Relaxed structures from a DFT study of the reaction B-N-H* + Ti(NMe2)4 → B-N-Ti(NMe2)3* + HNMe2 (next cycle's ligand exchange; following N-H* + BCl3 → N-BCl2* + HCl and then N-BCl2* + NH3 → N-BCl(NH2)* + HCl and then N-BCl(NH2)* + NH3 → N-B(NH2)2* + HCl; the grafted B is bonded to one NH of the surface) on β-Si3N4(0001) with 6.0 NH2 and 6.0 NH per nm²

They can include metastable forms, forms that only their symmetry keeps from distorting, and reference structures, such as a clean host or a free molecule. Many lattices were held, and may come from another functional. Learned potentials proposed many of the starting structures, and made any amorphous part.

A slab (1 B, 48 H, 71 N and 45 Si atoms), relaxed in r2SCAN+rVV10 with the first 60 atoms held:
165
Lattice="13.1581 0 0 -6.5791 11.3953 0 0 0 30" pbc="T T F"
H 10.907 0.976 6
H 6.859 1.361 6
H 1.971 1.461 6
H 4.328 4.775 6
H 0.28 5.159 6
H 8.55 5.26 6
H -2.251 8.573 6
H 6.859 8.958 6
H 1.971 9.058 6
H 4.546 1.866 6.36
H -0.657 2.727 6.36
H 9.268 3.005 6.359
H -2.033 5.664 6.36
H 5.922 6.525 6.36
H 2.69 6.803 6.359
H 4.546 9.463 6.36
H -0.657 10.323 6.36
H -3.89 10.602 6.359
N 8.772 0 7.197
Si 10.487 0.212 7.197
Si 7.731 1.378 7.197
Si 1.52 2.207 7.197
N -0.203 2.392 7.197
N 4.609 2.426 7.197
N 8.752 2.779 7.197
N 2.193 3.798 7.197
Si 3.908 4.011 7.197
Si 1.152 5.177 7.197
Si 8.099 6.006 7.197
N -1.97 6.225 7.197
N 6.376 6.19 7.197
N 2.173 6.577 7.197
N -4.386 7.597 7.197
Si -2.672 7.809 7.197
Si 7.731 8.975 7.197
Si 1.52 9.804 7.197
N -0.203 9.989 7.197
N 4.609 10.023 7.197
N -4.406 10.375 7.197
N 4.386 0 8.649
N 10.985 1.02 8.649
N 1.97 1.372 8.649
N 6.782 1.406 8.649
Si 5.059 1.591 8.649
Si -1.152 2.42 8.649
Si 9.251 3.586 8.649
N -2.193 3.798 8.649
N 4.406 4.818 8.649
N 0.203 5.205 8.649
N 8.549 5.171 8.649
Si -1.52 5.39 8.649
Si 5.427 6.218 8.649
Si 2.672 7.384 8.649
N 4.386 7.597 8.649
N -2.173 8.617 8.649
N 1.97 8.969 8.649
N 6.782 9.003 8.649
Si 5.059 9.188 8.649
Si -1.152 10.017 8.649
Si -3.908 11.183 8.649
Si 10.493 0.2 10.103
Si 7.738 1.39 10.102
Si 1.505 2.208 10.101
N -0.22 2.392 10.093
N 4.617 2.413 10.094
N 8.761 2.791 10.095
N 2.193 3.798 10.131
Si 3.914 3.997 10.101
Si 1.159 5.189 10.101
Si 8.086 6.006 10.102
N -1.962 6.212 10.094
N 6.361 6.189 10.093
N 2.181 6.59 10.092
N -4.386 7.597 10.131
Si -2.665 7.798 10.102
Si 7.738 8.987 10.102
Si 1.505 9.802 10.106
N -0.219 9.989 10.093
N 4.617 10.01 10.095
N -4.4 10.389 10.094
N 2.193 11.393 10.136
N 4.384 0.001 11.642
N 10.993 1 11.559
N 1.948 1.374 11.555
N 6.796 1.424 11.556
Si 5.077 1.585 11.554
Si -1.164 2.41 11.554
Si 9.245 3.6 11.557
N -2.194 3.799 11.646
N 4.414 4.799 11.555
N 0.216 5.222 11.555
N 8.53 5.174 11.557
Si -1.506 5.386 11.555
Si 5.419 6.204 11.554
Si 2.671 7.4 11.551
N 4.388 7.594 11.644
N -2.168 8.6 11.555
N 1.945 8.969 11.565
N 6.795 9.019 11.556
Si 5.075 9.182 11.554
Si -1.165 10.007 11.553
Si -3.913 11.198 11.555
N -0.156 2.438 12.933
N 4.555 2.448 12.933
N 8.755 2.721 12.938
N 6.423 6.221 12.937
N -2.017 6.251 12.936
N 2.201 6.501 12.929
N -0.161 10.03 12.93
N 4.546 10.04 12.933
N -4.401 10.321 12.938
Si 10.48 0.226 13.023
Si 7.719 1.364 13.025
Si 1.536 2.208 13.016
Si 3.898 4.02 13.013
Si 1.147 5.156 13.014
Si 8.118 6.008 13.02
Si -2.679 7.825 13.02
Si 7.725 8.961 13.019
Si 1.529 9.809 13.033
N 8.771 0.002 13.195
N 2.194 3.795 13.181
N -4.385 7.598 13.182
H 4.133 1.813 13.613
H 9.504 2.682 13.631
H -0.486 3.133 13.604
H -2.431 5.618 13.622
H 2.986 6.404 13.579
H 6.087 6.908 13.614
H 4.16 9.403 13.628
H -3.639 10.27 13.616
H -0.515 10.694 13.618
H 1.844 7.92 14.269
N 10.962 1.113 14.425
N 6.705 1.308 14.414
N 2.092 1.371 14.422
H 11.94 1.38 14.435
N 4.339 4.926 14.421
N 0.148 5.102 14.421
N 8.677 5.174 14.425
N -2.233 8.724 14.426
N 1.983 8.915 14.43
N 6.718 8.891 14.423
H 1.788 0.413 14.538
H 5.321 5.142 14.534
H 6.024 2.04 14.553
H 8.366 4.222 14.563
H -0.512 5.856 14.559
H -1.25 8.914 14.569
H 6.058 9.644 14.564
H 10.714 0.644 15.29
H 7.068 0.939 15.28
H 2.002 1.895 15.283
H 3.942 4.564 15.279
H 0.636 4.876 15.278
H 8.626 5.71 15.281
H -2.67 8.403 15.28
H 7.209 8.668 15.279
H 2.238 11.373 15.517
B 2.191 9.274 15.804
N 2.343 10.64 16.198
H 2.331 7.277 16.526
N 2.246 8.243 16.795
H 2.381 10.942 17.155
H 2.569 8.415 17.731

A slab (1 B, 8 C, 72 H, 75 N, 45 Si and 1 Ti atoms), relaxed in r2SCAN+rVV10 with the first 60 atoms held:
202
Lattice="13.1581 0 0 -6.5791 11.3953 0 0 0 30" pbc="T T F"
H 10.907 0.976 6
H 6.859 1.361 6
H 1.971 1.461 6
H 4.328 4.775 6
H 0.28 5.159 6
H 8.55 5.26 6
H -2.251 8.573 6
H 6.859 8.958 6
H 1.971 9.058 6
H 4.546 1.866 6.36
H -0.657 2.727 6.36
H 9.268 3.005 6.359
H -2.033 5.664 6.36
H 5.922 6.525 6.36
H 2.69 6.803 6.359
H 4.546 9.463 6.36
H -0.657 10.323 6.36
H -3.89 10.602 6.359
N 8.772 0 7.197
Si 10.487 0.212 7.197
Si 7.731 1.378 7.197
Si 1.52 2.207 7.197
N -0.203 2.392 7.197
N 4.609 2.426 7.197
N 8.752 2.779 7.197
N 2.193 3.798 7.197
Si 3.908 4.011 7.197
Si 1.152 5.177 7.197
Si 8.099 6.006 7.197
N -1.97 6.225 7.197
N 6.376 6.19 7.197
N 2.173 6.577 7.197
N -4.386 7.597 7.197
Si -2.672 7.809 7.197
Si 7.731 8.975 7.197
Si 1.52 9.804 7.197
N -0.203 9.989 7.197
N 4.609 10.023 7.197
N -4.406 10.375 7.197
N 4.386 0 8.649
N 10.985 1.02 8.649
N 1.97 1.372 8.649
N 6.782 1.406 8.649
Si 5.059 1.591 8.649
Si -1.152 2.42 8.649
Si 9.251 3.586 8.649
N -2.193 3.798 8.649
N 4.406 4.818 8.649
N 0.203 5.205 8.649
N 8.549 5.171 8.649
Si -1.52 5.39 8.649
Si 5.427 6.218 8.649
Si 2.672 7.384 8.649
N 4.386 7.597 8.649
N -2.173 8.617 8.649
N 1.97 8.969 8.649
N 6.782 9.003 8.649
Si 5.059 9.188 8.649
Si -1.152 10.017 8.649
Si -3.908 11.183 8.649
Si 10.493 0.2 10.103
Si 7.739 1.39 10.102
Si 1.505 2.208 10.101
N -0.219 2.393 10.093
N 4.617 2.413 10.094
N 8.761 2.791 10.094
N 2.193 3.799 10.132
Si 3.915 3.998 10.102
Si 1.159 5.189 10.102
Si 8.086 6.006 10.101
N -1.962 6.212 10.094
N 6.361 6.189 10.094
N 2.182 6.59 10.093
N -4.387 7.597 10.13
Si -2.665 7.798 10.102
Si 7.738 8.988 10.102
Si 1.506 9.802 10.106
N -0.219 9.989 10.092
N 4.617 10.009 10.095
N -4.4 10.39 10.094
N 2.194 11.393 10.133
N 4.383 0.002 11.642
N 10.995 1 11.559
N 1.946 1.375 11.556
N 6.797 1.425 11.555
Si 5.078 1.586 11.554
Si -1.164 2.41 11.554
Si 9.245 3.6 11.557
N -2.194 3.799 11.646
N 4.415 4.798 11.557
N 0.216 5.222 11.557
N 8.532 5.174 11.554
Si -1.505 5.387 11.556
Si 5.42 6.204 11.555
Si 2.671 7.399 11.552
N 4.389 7.594 11.645
N -2.169 8.601 11.554
N 1.946 8.967 11.564
N 6.795 9.02 11.558
Si 5.075 9.181 11.555
Si -1.166 10.008 11.551
Si -3.913 11.199 11.555
N -0.158 2.437 12.934
N 4.555 2.448 12.934
N 8.754 2.722 12.939
N 6.424 6.221 12.939
N -2.016 6.253 12.937
N 2.2 6.503 12.931
N -0.162 10.03 12.928
N 4.548 10.039 12.936
N -4.402 10.324 12.939
Si 10.481 0.225 13.023
Si 7.72 1.363 13.024
Si 1.534 2.208 13.017
Si 3.898 4.019 13.016
Si 1.147 5.157 13.016
Si 8.121 6.01 13.015
Si -2.679 7.826 13.019
Si 7.725 8.963 13.021
Si 1.529 9.806 13.03
N 8.772 0 13.182
N 2.194 3.795 13.184
N -4.384 7.601 13.18
H 4.135 1.812 13.613
H 9.505 2.677 13.63
H -0.491 3.129 13.607
H -2.432 5.621 13.623
H 2.981 6.413 13.586
H 6.092 6.913 13.613
H 4.156 9.405 13.632
H -3.642 10.277 13.619
H -0.516 10.697 13.614
H 1.831 7.927 14.293
N 10.952 1.111 14.43
N 6.714 1.311 14.414
N 2.087 1.372 14.424
N 4.344 4.925 14.421
N 0.149 5.103 14.425
N 8.688 5.177 14.418
N -2.228 8.727 14.424
N 1.976 8.923 14.437
N 6.719 8.891 14.424
H 1.775 0.418 14.55
H 11.929 1.378 14.456
H 8.377 4.224 14.55
H 5.324 5.151 14.528
H 6.037 2.045 14.56
H -0.514 5.853 14.565
H -1.239 8.901 14.556
H 6.053 9.638 14.566
H 10.683 0.655 15.296
H 7.031 0.892 15.278
H 2.009 1.903 15.282
H 3.942 4.583 15.286
H 0.632 4.861 15.281
H 8.619 5.712 15.274
H -2.657 8.407 15.283
H 7.203 8.662 15.282
H 2.231 11.379 15.412
B 2.031 9.338 15.816
H 4.476 1.037 15.921
N 2.257 10.705 16.162
H -0.856 10.393 16.41
H 7.608 2.863 16.638
H 6.573 4.294 16.575
H 1.828 7.378 16.636
N 1.861 8.36 16.848
C 4.505 1.318 16.984
H 4.567 2.409 17.057
H 2.053 11.1 17.071
C 7.324 3.771 17.192
H 8.219 4.413 17.246
H 3.541 1.002 17.42
C -0.953 10.657 17.474
N 5.618 0.696 17.668
H 2.082 8.55 17.81
H -1.887 10.201 17.844
H 10.495 0.894 17.917
H 9.629 2.44 17.953
H -0.116 10.187 17.999
C 9.846 1.539 18.532
N 6.815 3.445 18.505
H 5.569 5.133 18.712
N 8.625 0.853 18.907
Ti 6.822 1.581 18.861
H 2.936 10.333 19.072
C 6.373 4.599 19.245
H 10.43 1.838 19.418
H 7.192 5.321 19.398
C 2.333 11.046 19.661
H 1.409 10.541 19.963
H 4.193 0.53 20.08
H 5.993 4.297 20.223
N 6.053 1.336 20.585
H 2.909 11.266 20.576
C 4.777 0.784 20.967
H 7.836 2.095 21.398
H 4.194 1.499 21.57
H -1.684 11.268 21.576
C 6.869 1.696 21.725
H 6.382 2.467 22.344
H 7.066 0.829 22.377

A slab (1 B, 8 C, 72 H, 75 N, 45 Si and 1 Ti atoms), relaxed in r2SCAN+rVV10 with the first 60 atoms held:
202
Lattice="13.1581 0 0 -6.5791 11.3953 0 0 0 30" pbc="T T F"
H 10.907 0.976 6
H 6.859 1.361 6
H 1.971 1.461 6
H 4.328 4.775 6
H 0.28 5.159 6
H 8.55 5.26 6
H -2.251 8.573 6
H 6.859 8.958 6
H 1.971 9.058 6
H 4.546 1.866 6.36
H -0.657 2.727 6.36
H 9.268 3.005 6.359
H -2.033 5.664 6.36
H 5.922 6.525 6.36
H 2.69 6.803 6.359
H 4.546 9.463 6.36
H -0.657 10.323 6.36
H -3.89 10.602 6.359
N 8.772 0 7.197
Si 10.487 0.212 7.197
Si 7.731 1.378 7.197
Si 1.52 2.207 7.197
N -0.203 2.392 7.197
N 4.609 2.426 7.197
N 8.752 2.779 7.197
N 2.193 3.798 7.197
Si 3.908 4.011 7.197
Si 1.152 5.177 7.197
Si 8.099 6.006 7.197
N -1.97 6.225 7.197
N 6.376 6.19 7.197
N 2.173 6.577 7.197
N -4.386 7.597 7.197
Si -2.672 7.809 7.197
Si 7.731 8.975 7.197
Si 1.52 9.804 7.197
N -0.203 9.989 7.197
N 4.609 10.023 7.197
N -4.406 10.375 7.197
N 4.386 0 8.649
N 10.985 1.02 8.649
N 1.97 1.372 8.649
N 6.782 1.406 8.649
Si 5.059 1.591 8.649
Si -1.152 2.42 8.649
Si 9.251 3.586 8.649
N -2.193 3.798 8.649
N 4.406 4.818 8.649
N 0.203 5.205 8.649
N 8.549 5.171 8.649
Si -1.52 5.39 8.649
Si 5.427 6.218 8.649
Si 2.672 7.384 8.649
N 4.386 7.597 8.649
N -2.173 8.617 8.649
N 1.97 8.969 8.649
N 6.782 9.003 8.649
Si 5.059 9.188 8.649
Si -1.152 10.017 8.649
Si -3.908 11.183 8.649
Si 10.493 0.201 10.104
Si 7.738 1.389 10.106
Si 1.505 2.208 10.102
N -0.22 2.391 10.094
N 4.622 2.414 10.096
N 8.76 2.791 10.094
N 2.194 3.799 10.132
Si 3.916 3.998 10.102
Si 1.159 5.189 10.1
Si 8.086 6.005 10.102
N -1.963 6.211 10.094
N 6.361 6.191 10.094
N 2.182 6.591 10.091
N -4.386 7.596 10.13
Si -2.665 7.797 10.101
Si 7.74 8.986 10.101
Si 1.504 9.802 10.105
N -0.22 9.989 10.093
N 4.617 10.01 10.095
N -4.399 10.389 10.094
N 2.194 11.393 10.14
Si 2.672 7.402 11.546
Si -1.169 10.009 11.55
N 4.383 0.003 11.641
N 10.994 0.997 11.562
N 1.949 1.374 11.555
N 6.801 1.417 11.563
Si 5.082 1.586 11.558
Si -1.164 2.41 11.555
Si 9.242 3.597 11.558
N 10.962 3.797 11.646
N 4.416 4.801 11.557
N 0.214 5.22 11.553
N 8.526 5.171 11.557
Si -1.508 5.384 11.554
Si 5.42 6.208 11.554
N 4.39 7.599 11.647
N -2.169 8.6 11.554
N 1.942 8.969 11.565
N 6.798 9.018 11.556
Si 5.08 9.185 11.553
Si -3.913 11.199 11.554
N -0.147 2.446 12.928
N 4.562 2.45 12.937
N 8.758 2.712 12.937
N -2.022 6.248 12.934
N 6.419 6.224 12.941
N 2.209 6.488 12.916
N -0.167 10.037 12.925
N 4.562 10.048 12.936
N -4.402 10.325 12.938
Si 10.483 0.23 13.033
Si 7.717 1.358 13.041
Si 1.543 2.205 13.019
Si 3.901 4.02 13.015
Si 1.148 5.148 13.009
Si 8.116 6.01 13.018
Si -2.681 7.823 13.019
Si 7.727 8.964 13.019
Si 1.516 9.805 13.034
N 2.199 3.792 13.181
N -4.387 7.599 13.18
N 2.198 11.385 13.227
H 4.148 1.815 13.621
H 9.519 2.676 13.618
H -0.474 3.143 13.6
H -2.441 5.616 13.618
H 2.994 6.39 13.563
H 6.085 6.913 13.616
H 4.242 9.399 13.648
H -3.642 10.279 13.619
H -0.519 10.698 13.618
H 1.733 7.866 14.172
N 10.987 1.159 14.393
N 6.714 1.301 14.426
N 2.101 1.375 14.425
H 11.959 1.44 14.401
N 4.339 4.922 14.437
N 0.152 5.109 14.418
N 8.677 5.171 14.416
N -2.231 8.721 14.421
N 1.9 8.845 14.409
N 6.726 8.898 14.429
H 8.364 4.217 14.537
H 5.327 5.128 14.53
H -0.523 5.856 14.525
H 1.796 0.422 14.565
H 6.034 2.036 14.556
H -1.247 8.906 14.563
H 6.111 9.683 14.601
H 10.672 0.924 15.323
H 7.071 0.952 15.316
H 2.046 1.912 15.281
H 3.987 4.487 15.283
H 0.66 4.951 15.279
H 8.62 5.689 15.283
H -2.671 8.419 15.28
H 7.221 8.637 15.273
H 2.449 11.047 15.452
B 2.607 9.031 15.627
H 3.308 7.037 15.871
H -0.84 10.527 16.043
H 8.742 2.359 16.057
N 2.775 10.395 16.168
N 3.178 7.933 16.316
H 3.749 10.613 16.37
H 5.289 1.32 16.834
H 9.716 3.657 16.763
H 0.466 9.558 16.769
C 8.819 3.034 16.918
H 7.94 3.703 16.879
C -0.243 10.366 16.957
H -0.513 1.108 17.201
H 3.719 8.043 17.156
N 6.998 0.188 17.382
H 5.619 10.047 17.536
C 5.973 1.17 17.69
H -0.954 10.008 17.725
H 11.424 2.275 17.756
C 11.895 1.317 17.989
H 6.417 2.13 17.958
N 10.905 0.272 18.089
Ti 8.882 0.404 18.054
N 8.872 2.301 18.157
C 4.966 10.401 18.361
H 5.336 0.845 18.533
H 4.218 9.625 18.564
H -0.693 1.438 18.929
C 8.986 3.161 19.306
H 9.903 3.774 19.262
H 5.611 10.457 19.256
H 8.136 3.861 19.369
H 0.036 10.568 19.616
N 2.033 11.183 19.848
H 9.011 2.573 20.224
C 0.789 10.677 20.394
H 10.531 0.319 20.52
H 0.94 9.696 20.873
C 3.024 11.292 20.903
H 0.392 11.351 21.171
H 3.238 10.312 21.359
H 9.235 0.545 21.716

A slab (1 B, 8 C, 72 H, 75 N, 45 Si and 1 Ti atoms), relaxed in r2SCAN+rVV10 with the first 60 atoms held:
202
Lattice="13.1581 0 0 -6.5791 11.3953 0 0 0 30" pbc="T T F"
H 10.907 0.976 6
H 6.859 1.361 6
H 1.971 1.461 6
H 4.328 4.775 6
H 0.28 5.159 6
H 8.55 5.26 6
H -2.251 8.573 6
H 6.859 8.958 6
H 1.971 9.058 6
H 4.546 1.866 6.36
H -0.657 2.727 6.36
H 9.268 3.005 6.359
H -2.033 5.664 6.36
H 5.922 6.525 6.36
H 2.69 6.803 6.359
H 4.546 9.463 6.36
H -0.657 10.323 6.36
H -3.89 10.602 6.359
N 8.772 0 7.197
Si 10.487 0.212 7.197
Si 7.731 1.378 7.197
Si 1.52 2.207 7.197
N -0.203 2.392 7.197
N 4.609 2.426 7.197
N 8.752 2.779 7.197
N 2.193 3.798 7.197
Si 3.908 4.011 7.197
Si 1.152 5.177 7.197
Si 8.099 6.006 7.197
N -1.97 6.225 7.197
N 6.376 6.19 7.197
N 2.173 6.577 7.197
N -4.386 7.597 7.197
Si -2.672 7.809 7.197
Si 7.731 8.975 7.197
Si 1.52 9.804 7.197
N -0.203 9.989 7.197
N 4.609 10.023 7.197
N -4.406 10.375 7.197
N 4.386 0 8.649
N 10.985 1.02 8.649
N 1.97 1.372 8.649
N 6.782 1.406 8.649
Si 5.059 1.591 8.649
Si -1.152 2.42 8.649
Si 9.251 3.586 8.649
N -2.193 3.798 8.649
N 4.406 4.818 8.649
N 0.203 5.205 8.649
N 8.549 5.171 8.649
Si -1.52 5.39 8.649
Si 5.427 6.218 8.649
Si 2.672 7.384 8.649
N 4.386 7.597 8.649
N -2.173 8.617 8.649
N 1.97 8.969 8.649
N 6.782 9.003 8.649
Si 5.059 9.188 8.649
Si -1.152 10.017 8.649
Si -3.908 11.183 8.649
Si 10.494 0.201 10.104
Si 7.738 1.39 10.106
Si 1.506 2.208 10.102
N -0.219 2.392 10.091
N 4.621 2.414 10.095
N 8.76 2.791 10.094
N 2.194 3.799 10.132
Si 3.916 3.998 10.103
Si 1.159 5.189 10.101
Si 8.086 6.006 10.101
N -1.962 6.212 10.094
N 6.361 6.191 10.093
N 2.182 6.591 10.093
N -4.386 7.597 10.13
Si -2.665 7.798 10.102
Si 7.738 8.987 10.102
Si 1.504 9.803 10.104
N -0.219 9.989 10.093
N 4.616 10.009 10.095
N -4.4 10.389 10.093
N 2.194 11.393 10.141
Si -1.169 10.009 11.55
N 4.383 0.002 11.64
N 10.998 0.997 11.561
N 1.95 1.374 11.555
N 6.8 1.421 11.562
Si 5.079 1.585 11.557
Si -1.163 2.412 11.551
Si 9.245 3.6 11.556
N -2.194 3.799 11.644
N 4.416 4.801 11.557
N 0.216 5.223 11.555
N 8.529 5.173 11.556
Si -1.505 5.387 11.555
Si 5.419 6.207 11.555
Si 2.671 7.399 11.55
N 4.388 7.598 11.647
N -2.167 8.6 11.555
N 1.943 8.968 11.564
N 6.795 9.021 11.557
Si 5.077 9.185 11.554
Si -3.913 11.199 11.554
N 4.557 2.447 12.935
N -0.143 2.456 12.92
N 8.762 2.715 12.935
N 6.422 6.227 12.937
N -2.019 6.25 12.936
N 2.201 6.497 12.927
N -0.165 10.038 12.926
N 4.55 10.046 12.936
N -4.402 10.324 12.937
Si 10.484 0.235 13.034
Si 7.716 1.366 13.039
Si 1.545 2.208 13.018
Si 3.904 4.02 13.018
Si 1.149 5.15 13.014
Si 8.117 6.012 13.017
Si -2.679 7.825 13.021
Si 7.727 8.963 13.019
Si 1.518 9.807 13.026
N 2.201 3.795 13.184
N -4.385 7.601 13.18
N 2.196 11.389 13.219
H 4.147 1.814 13.623
H 9.525 2.672 13.613
H -0.469 3.163 13.583
H -2.441 5.618 13.619
H 2.981 6.408 13.584
H 6.084 6.908 13.618
H 4.207 9.396 13.638
H -3.643 10.279 13.62
H -0.513 10.705 13.617
H 1.708 7.877 14.222
H 11.958 1.478 14.334
N 10.996 1.166 14.381
N 6.716 1.315 14.428
N 2.087 1.371 14.426
N 4.347 4.923 14.429
N 0.148 5.097 14.418
N 8.675 5.173 14.415
N -2.231 8.724 14.423
N 1.903 8.859 14.42
N 6.72 8.901 14.426
H 6.031 2.048 14.54
H 8.363 4.218 14.531
H 5.331 5.136 14.537
H 1.778 0.417 14.553
H -0.527 5.837 14.556
H -1.249 8.923 14.566
H 6.094 9.681 14.575
H 7.083 1.005 15.328
H 10.729 0.99 15.345
H 2.013 1.898 15.287
H 3.967 4.537 15.285
H 0.613 4.842 15.279
H 8.6 5.691 15.282
H -2.672 8.428 15.284
H 7.216 8.674 15.279
H 2.399 11.127 15.312
B 2.404 9.135 15.714
H 8.789 2.56 16.087
N 2.718 10.541 16.09
H -0.803 10.623 16.095
H 3.73 10.638 16.087
H 2.611 7.146 16.467
H 6.006 10.969 16.605
N 2.693 8.129 16.663
H -0.636 1.981 16.832
H 5.323 1.428 16.925
H 7.801 3.754 16.943
H 9.573 3.923 16.896
H 0.467 9.644 16.873
C 8.752 3.192 16.986
C -0.215 10.483 17.019
N 7.054 0.301 17.413
H 4.845 9.972 17.524
C 5.371 10.934 17.514
N 11.043 0.666 17.604
H 2.934 8.345 17.616
C 11.849 1.864 17.705
C 6.035 1.277 17.757
H 11.227 2.755 17.771
H -0.94 10.171 17.794
Ti 9.011 0.521 17.879
H 6.476 2.237 18.021
N 8.857 2.393 18.179
H 6.072 10.911 18.367
H 5.427 0.937 18.616
H -0.652 1.841 18.594
C 8.868 3.171 19.388
H 9.712 3.883 19.407
H 7.946 3.767 19.496
H 0.434 10.452 19.583
N 2.451 11.047 19.585
H 11.033 0.119 20.012
C 1.299 10.458 20.243
H 8.955 2.516 20.258
C 3.593 11.039 20.481
H 1.51 9.422 20.556
H 3.867 10.011 20.77
H 1.036 11.017 21.157
H 9.941 0.183 21.414

A slab (1 B, 8 C, 72 H, 75 N, 45 Si and 1 Ti atoms), relaxed in r2SCAN+rVV10 with the first 60 atoms held:
202
Lattice="13.1581 0 0 -6.5791 11.3953 0 0 0 30" pbc="T T F"
H 10.907 0.976 6
H 6.859 1.361 6
H 1.971 1.461 6
H 4.328 4.775 6
H 0.28 5.159 6
H 8.55 5.26 6
H -2.251 8.573 6
H 6.859 8.958 6
H 1.971 9.058 6
H 4.546 1.866 6.36
H -0.657 2.727 6.36
H 9.268 3.005 6.359
H -2.033 5.664 6.36
H 5.922 6.525 6.36
H 2.69 6.803 6.359
H 4.546 9.463 6.36
H -0.657 10.323 6.36
H -3.89 10.602 6.359
N 8.772 0 7.197
Si 10.487 0.212 7.197
Si 7.731 1.378 7.197
Si 1.52 2.207 7.197
N -0.203 2.392 7.197
N 4.609 2.426 7.197
N 8.752 2.779 7.197
N 2.193 3.798 7.197
Si 3.908 4.011 7.197
Si 1.152 5.177 7.197
Si 8.099 6.006 7.197
N -1.97 6.225 7.197
N 6.376 6.19 7.197
N 2.173 6.577 7.197
N -4.386 7.597 7.197
Si -2.672 7.809 7.197
Si 7.731 8.975 7.197
Si 1.52 9.804 7.197
N -0.203 9.989 7.197
N 4.609 10.023 7.197
N -4.406 10.375 7.197
N 4.386 0 8.649
N 10.985 1.02 8.649
N 1.97 1.372 8.649
N 6.782 1.406 8.649
Si 5.059 1.591 8.649
Si -1.152 2.42 8.649
Si 9.251 3.586 8.649
N -2.193 3.798 8.649
N 4.406 4.818 8.649
N 0.203 5.205 8.649
N 8.549 5.171 8.649
Si -1.52 5.39 8.649
Si 5.427 6.218 8.649
Si 2.672 7.384 8.649
N 4.386 7.597 8.649
N -2.173 8.617 8.649
N 1.97 8.969 8.649
N 6.782 9.003 8.649
Si 5.059 9.188 8.649
Si -1.152 10.017 8.649
Si -3.908 11.183 8.649
Si 10.492 0.199 10.102
Si 7.739 1.391 10.1
Si 1.505 2.207 10.102
N -0.22 2.39 10.095
N 4.615 2.413 10.092
N 8.763 2.791 10.093
N 2.192 3.798 10.133
Si 3.913 3.998 10.101
Si 1.159 5.189 10.102
Si 8.086 6.007 10.102
N -1.962 6.211 10.095
N 6.361 6.189 10.094
N 2.181 6.591 10.094
N -4.386 7.598 10.13
Si -2.665 7.797 10.102
Si 7.738 8.988 10.1
Si 1.506 9.802 10.107
N -0.219 9.987 10.094
N 4.616 10.009 10.096
N -4.4 10.39 10.094
N 2.193 11.393 10.135
N 6.795 1.427 11.548
N 4.383 0.002 11.642
N 10.992 0.998 11.559
N 1.946 1.374 11.557
Si 5.077 1.587 11.552
Si -1.164 2.406 11.557
Si 9.248 3.6 11.554
N -2.192 3.797 11.647
N 4.411 4.801 11.555
N 0.216 5.221 11.558
N 8.534 5.175 11.555
Si -1.504 5.384 11.557
Si 5.419 6.205 11.555
Si 2.67 7.399 11.554
N 4.388 7.595 11.647
N -2.168 8.6 11.555
N 1.946 8.969 11.568
N 6.794 9.019 11.555
Si 5.074 9.182 11.557
Si -1.166 10.008 11.552
Si -3.913 11.199 11.554
N -0.158 2.423 12.939
N 4.544 2.449 12.926
N 8.754 2.723 12.932
N -2.013 6.25 12.939
N 6.425 6.219 12.936
N 2.198 6.503 12.934
N -0.165 10.032 12.93
N 4.548 10.042 12.94
N -4.401 10.32 12.937
Si 10.473 0.227 13.022
Si 7.717 1.367 13.018
Si 1.536 2.205 13.021
Si 3.893 4.023 13.015
Si 1.145 5.157 13.019
Si 8.119 6.006 13.018
Si -2.676 7.822 13.019
Si 7.728 8.957 13.012
Si 1.527 9.807 13.036
N 8.766 0.003 13.19
N 2.19 3.795 13.187
N -4.382 7.595 13.178
H 4.122 1.814 13.606
H 9.502 2.685 13.626
H -0.499 3.105 13.617
H -2.43 5.618 13.625
H 2.981 6.41 13.587
H 6.088 6.901 13.618
H 4.149 9.41 13.634
H -3.639 10.269 13.615
H -0.523 10.697 13.614
H 1.845 7.927 14.277
N 10.934 1.126 14.423
N 2.099 1.369 14.427
N 6.709 1.354 14.394
N 4.341 4.925 14.42
N 0.148 5.1 14.429
N 8.675 5.171 14.427
N -2.237 8.723 14.427
N 1.97 8.924 14.446
N 6.723 8.884 14.415
H 11.92 1.333 14.516
H 5.994 2.056 14.496
H 5.322 5.136 14.544
H 6.053 9.63 14.544
H 1.787 0.415 14.554
H 8.352 4.221 14.555
H -0.519 5.845 14.577
H -1.252 8.902 14.58
H 6.902 0.839 15.241
H 10.557 0.771 15.293
H 2.03 1.897 15.288
H 3.917 4.606 15.282
H 0.622 4.837 15.282
H 8.595 5.705 15.284
H -2.685 8.405 15.277
H 7.227 8.695 15.272
H 2.115 11.281 15.451
B 1.792 9.315 15.828
H -1.828 11.335 15.896
H 8.347 2.395 16.252
N 1.897 10.692 16.255
H 6.48 11.087 16.356
H 4.992 2.34 16.45
H 1.403 7.332 16.557
H 10.004 2.756 16.773
N 1.497 8.304 16.793
H 5.642 8.733 16.847
H -0.99 10.141 16.906
C -1.491 11.117 16.922
H 4.082 10.687 17.018
C 8.959 2.691 17.116
H 12.265 1.031 17.217
C 5.994 11.38 17.305
N 5.98 0.748 17.429
H 8.642 3.706 17.407
C 5.36 2.051 17.45
H -2.391 11.022 17.552
N 4.856 10.559 17.668
Ti 7.767 0.212 17.836
H 6.069 2.811 17.788
H 1.375 8.521 17.769
C 5.175 9.144 17.757
H 4.258 8.578 17.937
H 4.491 2.069 18.128
H -6.406 11.322 18.094
N 8.799 1.758 18.214
H 5.859 8.973 18.596
H 10.682 2.074 19.116
N 1.095 10.394 19.298
H 3.208 10.393 19.329
C 9.608 2.094 19.36
H -0.977 10.202 19.528
H 9.37 3.103 19.732
H -0.053 8.741 19.946
H 2.461 8.877 19.873
C 2.356 9.975 19.882
C -0.051 9.844 19.981
H 9.435 1.385 20.173
H 2.437 10.299 20.932
H -0.057 10.13 21.045
